Compound, Space group, Theory, Electronic part of the relative permittivity (εel), Ionic dielectric constant, RI, Birefringence Δn, R (below Eg), Electronic contribution to the polarizability [Å³ per formula unit]
orthorhombic SrCaCrF7, Pnma, r2SCAN+U and HSE06, 2.17, 4.39, 1.47, 0.031, 0.036, 9.53